At the r2SCAN+U level, Ho2Cu(SO4)2(TeO3)2 (P-1) shows a sizes of spin moments without 4f moments (with spin-orbit coupling, Cu) of 0.75 μB.